First-principles data

Crystal  Space group  Method  Result
AgCoTe4  C2/m, #12  r2SCAN+rVV10  interband contribution to ε_2 at 3 eV 13; interband contribution to ε_2 at 5 eV 5.4
RbPu2O7  Imma, #74  DFT-r2SCAN  spontaneous magnetization 0.21 T
Sc3SeS3  I4132, #214  DFT-r2SCAN  average net Bader charge per Sc atom 1.78 e; average net Bader charge per Se atom -1.39 e; average net Bader charge per S atom -1.32 e
Mn2Ge  P63/mmc  DFT-r2SCAN  calculated electronic band gap 0.00 eV